optB88-vdW gives VFe3N in Pm-3m (remark: doubtful) a computed energy gap of 0.00 eV.